tetragonal TiNbSi₄ (I4/mmm, no. 139)
functional: MACE-MPA-0 (machine-learned potential)
arithmetic mean of the Voigt and Reuss shear moduli: 72.08 GPa
Hill Young's modulus EH: 185.4 GPa
elastic stiffness coefficient c11: 231.8 GPa
elastic stiffness coefficient c12: 60.29 GPa
elastic stiffness coefficient c13: 122.8 GPa
elastic stiffness coefficient c33: 248.1 GPa

tetragonal Sr₂PbZrO₆ (P4/mmm, no. 123), in the unit cell of Sr₂TiZrO₆
functional: DFT-PBE
calculated lowest direct bandgap: 2.188 eV

monoclinic RbK₅Br₆ (C2/m, no. 12)
functional: PBE+D3(BJ)
E_f: -2.13 eV/atom

rhombohedral ordered MnHf₀.₅Ti₀.₅O₃ (R3, no. 146), +1% biaxial strain parallel to (0001)
functional: DFT-PBEsol
calculated lowest direct bandgap: 1.041 eV

Ti2MoPt (Fm-3m)
functional: EAM (force field)
min. optical phonon freq. at Γ (imag. as negative): 154.4 cm^-1

hexagonal BaGaBO₃F₂ (P-62c, no. 190)
functional: DFT-PBEsol
E_f: -2.85 eV/atom

monoclinic HfVSe₄ (P2/m, no. 10), -1.5% biaxial strain parallel to (100)
functional: PBE+D3(BJ)
largest on-site spin moment: 1.179 μ_B
E_strained − E_unstrained: 4.106 meV per atom
mean in-plane stress (negative in compression): -1.961 GPa

Mo3Mn3C (Fd-3m)
functional: DFT-PBE
E_f: -0.09 eV/atom